Crystal & Method & O-C distance in the transition state (breaking bond) [Å] & Magnitude of the transition state's imaginary frequency (rigid slab) [cm-1] & Net Bader charge on the adsorbate in the transition state [e] & Zero-point correction to the forward barrier [eV] \\
\hline
HCOOH* → CHOH* + O* on Mo(110) & rev-vdW-DF2 & 1.92 & 310 & -1.13 & -0.05 \\